Calculated properties

Within DFT (LDA), Cs$_{2}$Ge$_{3}$Te$_{5}$ (C2/m) (remark: doubtful: it includes the strain energy of another functional's geometry) is found to have a heat of formation of -0.39 eV per atom.